{"formula": "Y₄Ir", "sg": "Pbcm", "xc": "DFT-r2SCAN", "QTAIM atomic charge q(Ir) [e]": -3.17}
{"formula": "K₂BaSiO₄", "sg": "I4/mcm", "case": "element: Si", "xc": "PBEsol, harmonic", "lowest non-acoustic phonon frequency at Γ using the PBEsol functional (negative values denote imaginary modes) [cm^-1]": 75, "ω_max(Γ) (PBEsol, no NAC) [cm^-1]": 844, "PBEsol-calculated frequency of the lowest-lying cell-doubling phonon (negative for an unstable mode) [cm^-1]": 56, "GGA-PBEsol frequency of the leading phonon instability (negative, 0 if absent) [cm^-1]": 0, "highest phonon frequency calculated with PBEsol [cm^-1]": 900, "centroid of the PBEsol phonon density of states [cm^-1]": 319}